When the reaction SiH2* → SiH* + H* (decomposition of an adsorbed fragment; the group's H moves to a surface Si atom that is bonded to its site) bridging neighbouring atoms of two dimers in one row (Si and Si) on otherwise clean silicon(001)-2×1 with one phosphorus atom in the nearest like top site not bonded to the site (2.36 nm² supercell) is calculated with transition-state theory on RPBE//r2SCAN+rVV10 (remark: r2SCAN+rVV10 missed its lab check on barriers), the log k (base 10, s⁻¹), 400 °C is 7.0, the log k (base 10, s⁻¹), 600 °C is 8.4, the log k (base 10, s⁻¹), 800 °C is 9.4 and the log k (base 10, s⁻¹), 1000 °C is 10.0.
When the reaction O-H* + SiMe(OMe)3 → O-SiMe(OMe)2* + MeOH (first ligand exchange) on amorphous SiO2 with 4.1 OH per nm² (1.45 nm² cell) is calculated with transition-state theory on HSE06-D3(BJ)//r2SCAN+rVV10 with a CCSD(T) cluster correction (remark: r2SCAN+rVV10 missed its lab check on barriers; one patch of a glass that a learned potential made), the log10 of the rate constant (s⁻¹) for reaction from the adsorbed state at 100 °C is -6.3, the log10 of the rate constant (s⁻¹) for reaction from the adsorbed state at 200 °C is -2.4, the log10 of the rate constant (s⁻¹) for reaction from the adsorbed state at 300 °C is 0.1 and the log10 of the rate constant (s⁻¹) for reaction from the adsorbed state at 400 °C is 1.9.
We ran transition-state theory on r2SCAN+rVV10 on the reaction O-H* + InCl3 → O-InCl2* + HCl (first ligand exchange) on amorphous InGaZnO4 with 6.9 OH per nm² (1.16 nm² cell) (remark: this method missed its lab check on barriers; a lower path may exist; one patch of a glass that a learned potential made; the products lie above the transition state) and found that its log10 of the rate constant (s⁻¹) for reaction from the adsorbed state at 100 °C is -3.4, its log10 of the rate constant (s⁻¹) for reaction from the adsorbed state at 200 °C is 0.2, its log10 of the rate constant (s⁻¹) for reaction from the adsorbed state at 300 °C is 2.5 and its log10 of the rate constant (s⁻¹) for reaction from the adsorbed state at 400 °C is 4.2.
We ran transition-state theory on r2SCAN+rVV10 on the reaction NH3(g) → NH2* + H* (dissociative adsorption; NH2 goes to the Ga atom and H to the N atom) at two bonded surface atoms (bare Ga and bare N) on Al$_{0.5}$Ga$_{0.5}$N(10-10) surface without adsorbates (1.27 nm² supercell) (remark: this method missed its lab check on barriers; one random arrangement of the alloy; the adsorbed state is at another site) and found that its log10 of the rate constant in s⁻¹ from the adsorbed state at 700 °C is 7.9, its log10 of the rate constant in s⁻¹ from the adsorbed state at 900 °C is 8.8 and its log10 of the rate constant in s⁻¹ from the adsorbed state at 1100 °C is 9.5.
When the reaction H* + H* → H2(g) (recombinative desorption) at an adatom and the nearest rest atom (Si-H and Si-H) on otherwise clean Si(111)-(2×2) with adatoms (1.54 nm² supercell) is calculated with transition-state theory on r2SCAN+rVV10 (remark: this method missed its lab check on barriers), the log k (base 10, s⁻¹), 400 °C is -3.4, the log k (base 10, s⁻¹), 600 °C is 0.5, the log k (base 10, s⁻¹), 800 °C is 2.9 and the log k (base 10, s⁻¹), 1000 °C is 4.6.
When the reaction PH3(g) → PH2* + H* (dissociative adsorption) at the two atoms of one dimer (bare Si and bare Si) on clean Si(001)-2×1 with a single Ga atom immediately beneath the site (2.36 nm² supercell) is calculated with transition-state theory on HSE06-D3(BJ)//r2SCAN+rVV10 (remark: r2SCAN+rVV10 missed its lab check on barriers; the adsorbed state is at another site), the log10 of the rate constant in s⁻¹ from the adsorbed state at 400 °C is 6.7, the log10 of the rate constant in s⁻¹ from the adsorbed state at 600 °C is 8.0, the log10 of the rate constant in s⁻¹ from the adsorbed state at 800 °C is 8.8 and the log10 of the rate constant in s⁻¹ from the adsorbed state at 1000 °C is 9.4.
We ran transition-state theory on rev-vdW-DF2//r2SCAN+rVV10 on the reaction NH2* → NH* + H* (decomposition of an adsorbed fragment; the group's H moves to a surface N atom that is three or more bonds from its site, and its N atom bonds to a surface Al atom that is two bonds from its site) at two bonded surface atoms (Al-NH2 and N-H) on otherwise clean AlN(11-20) (cell area 1.07 nm²) (remark: r2SCAN+rVV10 missed its lab check on barriers) and found that its log10 of the first-order rate constant for barrier crossing in 1/s at 1100 °C is 6.8, its log10 of the first-order rate constant for barrier crossing in 1/s at 1350 °C is 7.7 and its log10 of the first-order rate constant for barrier crossing in 1/s at 1600 °C is 8.4.
We ran transition-state theory on r2SCAN+rVV10 on the reaction H* + H* → H2(g) (recombinative desorption) at neighbouring atoms of two dimers in one row (Si-H and Si-H) on Si(001)-(2×1):H with one Ge atom at the nearest non-bonded equivalent top-layer site to the reaction site (2.36 nm² supercell) (remark: this method missed its lab check on barriers) and found that its log k (base 10, s⁻¹), 400 °C is -3.1, its log k (base 10, s⁻¹), 600 °C is 0.9, its log k (base 10, s⁻¹), 800 °C is 3.4 and its log k (base 10, s⁻¹), 1000 °C is 5.1.
We ran transition-state theory on rev-vdW-DF2//r2SCAN+rVV10 on the reaction CoCp(CO)2 → Co(C5H5)(CO)* + CO* (dissociative adsorption) on Rh(111) clean surface (0.99 nm² supercell) (remark: r2SCAN+rVV10 missed its lab check on barriers; its electronic state is in doubt; r2SCAN+rVV10's magnetism here may be an artefact) and found that its log10 of the rate constant in s⁻¹ from the adsorbed state at 100 °C is 11.9.
We ran transition-state theory on ωB97M-V//r2SCAN+rVV10 on the reaction Cl* + H* → HCl(g) (recombinative desorption; both atoms leave one Ge atom) with both atoms from the first of two neighbouring top atoms that aren't dimerised (GeH-Cl and GeH-H) on otherwise H-covered Ge(001)-2×1 with its in-plane lattice constant strained by −3.0% (2.41 nm² supercell) (remark: r2SCAN+rVV10 missed its lab check on barriers) and found that its log k (base 10, s⁻¹), 300 °C is -4.6, its log k (base 10, s⁻¹), 400 °C is -1.9 and its log k (base 10, s⁻¹), 500 °C is 0.2.
When the reaction OH* + EtSH → SEt* + H2O (surface group's replacement) on hydroxylated anatase TiO2(001), with 4.7 terminal OH per nm² (1.28 nm² cell) is calculated with transition-state theory on r2SCAN+rVV10 (remark: not checked against measurements; the barrier may be largely the molecule's release from another site; the products lie above the transition state), the log10 of the rate constant in s⁻¹ from the adsorbed state at 300 °C is 6.7 and the log10 of the rate constant in s⁻¹ from the adsorbed state at 400 °C is 7.6.
We ran transition-state theory on r2SCAN+rVV10 on the ligand transfer O* + NbCl5 → O-NbCl4* + Cl*, which hands Cl to a top Zr atom (originally bonded to 6 O) on ZrO$_2$(-111) (monoclinic phase, bare surface) (1.33 nm² supercell) (remark: not checked against measurements; a higher saddle may lie on the way) and found that its log10 of the rate constant (s⁻¹) from the adsorbed state at 150 °C is 7.6, its log10 of the rate constant (s⁻¹) from the adsorbed state at 250 °C is 8.5 and its log10 of the rate constant (s⁻¹) from the adsorbed state at 350 °C is 9.2.
We ran transition-state theory on RPBE//r2SCAN+rVV10 on the reaction O-H* + HfCl4 → O-HfCl3* + HCl (first ligand exchange) on amorphous HfO$_2$ with a surface OH concentration of 6.7 per nm² (1.19 nm² supercell) (remark: r2SCAN+rVV10 missed its lab check on barriers; one patch of a glass that a learned potential made; the products lie above the transition state) and found that its log10 of the rate constant in s⁻¹ from the adsorbed state at 100 °C is 0.5, its log10 of the rate constant in s⁻¹ from the adsorbed state at 200 °C is 3.0, its log10 of the rate constant in s⁻¹ from the adsorbed state at 300 °C is 4.5 and its log10 of the rate constant in s⁻¹ from the adsorbed state at 400 °C is 5.7.
We ran transition-state theory on rev-vdW-DF2//r2SCAN+rVV10 on the reaction H* + H* → H2(g) (recombinative desorption) at the two atoms of one dimer (Si-H and Si-H) on H-terminated Si(001)-(2×1) with a subsurface Sb neighbour (one atom, just below the reaction site) (2.36 nm² supercell) (remark: r2SCAN+rVV10 missed its lab check on barriers; its electronic state is in doubt) and found that its log k (base 10, s⁻¹), 400 °C is -1.0, its log k (base 10, s⁻¹), 600 °C is 2.4, its log k (base 10, s⁻¹), 800 °C is 4.6 and its log k (base 10, s⁻¹), 1000 °C is 6.1.
When the reaction Cl* + H* → HCl(g) (recombinative desorption) at neighbouring atoms of two dimers in one row (Ge-Cl and Sn-H) on otherwise unpassivated Ge(001)-(2×1) (2.56 nm² supercell) is calculated with transition-state theory on rev-vdW-DF2//r2SCAN+rVV10 (remark: r2SCAN+rVV10 missed its lab check on barriers; the products lie above the transition state), the log k (base 10, s⁻¹), 300 °C is 5.3, the log k (base 10, s⁻¹), 400 °C is 6.4 and the log k (base 10, s⁻¹), 500 °C is 7.3.
We ran transition-state theory on HSE06-D3(BJ)//r2SCAN+rVV10 on the reaction GaCl3(g) → GaCl2* + Cl* (dissociative adsorption; GaCl2 goes to the N rest atom and Cl to the Ga adatom) at an adatom and the nearest rest atom (bare Ga and bare N) on clean GaN(000-1) with a 2×2 Ga-adatom reconstruction (1.05 nm² supercell) (remark: r2SCAN+rVV10 missed its lab check on barriers) and found that its log10 of the rate constant in s⁻¹ from the adsorbed state at 700 °C is 11.0, its log10 of the rate constant in s⁻¹ from the adsorbed state at 900 °C is 11.4 and its log10 of the rate constant in s⁻¹ from the adsorbed state at 1100 °C is 11.6.